DFT results

* clean β-Si3N4(0001) slab, surface N atom (bonded to 3 Si, and to Si of the adsorbate; 0.1 Å below the adsorbate-free surface's top heavy atom) beside intact adsorbed SiH(NMe2)3, surface coverage 0.67 nm⁻²: PBEsol ΔSCF on r2SCAN+rVV10 geometries (remark: its lab check passed, but had no case like this; the surface is metastable, as it has a lower form; at best metastable, as a reacted form is lower) N 1s BE (vs. E_vac of the adsorbate-free surface, one-point calibration to experiment) 403.57 eV, ΔBE(N 1s) vs. the substrate peak 0.75 eV
* clean (-111)-oriented monoclinic HfO2 surface, N atom (in C2H6N; bonded to 2 C, and to Hf of the surface) of the adsorbed product of the step ZrCp(NMe2)3 → Zr(C5H5)(NMe2)2* + NMe2*, surface coverage 0.76 nm⁻²: r2SCAN ΔSCF on r2SCAN+rVV10 geometries (remark: its lab check passed, but had no case like this; the product may have lower forms) N 1s BE (vs. E_vac of the adsorbate-free surface, one-point calibration to experiment) 402.13 eV